First-principles data

We ran GW (G₀W₀@PBE) on cubic PbCsBr3 (+2% [110] uniaxial strain) and found that its theoretical band-gap energy is 2.4 eV. When Ta2AlLaS8 in Cm (ε_biax = -1% in the (001) plane) is calculated with HSE06@PBE, the theoretical band-gap energy is 1.9 eV. We ran GLLB-SC on a 2D sheet of ordered Hf0.75Ti0.25Se2 (ε_yy = +1%, other strain components zero, y in-plane and ⊥ shortest lattice vector) and found that its theoretical band-gap energy is 0.9 eV. We ran DFT-PBE on paraelectric NbLiO3 and found that its theoretical band-gap energy is 2.5 eV. When NbLiO3 (R3c) is measured, the optical gap is 3.9 eV (single crystal, 298 K, approximate, absorption edge near 320 nm, undoped, unreduced). When NbHfO4 in P-4m2 (under an applied pressure of 3 GPa) is calculated with revTPSS, the theoretical band-gap energy is 0.0 eV. We ran GLLB-SC on tetragonal zircon VBiO4 (under an applied pressure of 6 GPa) and found that its theoretical band-gap energy is 3.3 eV. When Sn2Au2CuAg3 in Pm is calculated with DFT-PBEsol, the theoretical band-gap energy is 0.0 eV. When GaInPAs in P3m1 (ε_biax = +2.4% in the (0001) plane) is calculated with DFT-r2SCAN, the theoretical band-gap energy is 0.2 eV. We ran DFT (LDA) on Ga4B3P7 in Cm (-1.5% [001] uniaxial strain) and found that its theoretical band-gap energy is 0.6 eV. When Se in P3121 (ε_biax = +3% in the (0001) plane) is calculated with HSE06@PBE, the theoretical band-gap energy is 1.3 eV. As measured, unstrained Se (P3121) has a band gap of 1.75 eV (300 K). When AuCdP3 in C2/m (-3% biaxial (010) strain at constant perpendicular cell length) is calculated with PBE+D3(BJ), the theoretical band-gap energy is 0.0 eV. When AlIn3N2Sb2 in Pmm2 (-0.8% [010] uniaxial strain) is calculated with DFT-PBEsol, the theoretical band-gap energy is 0.0 eV.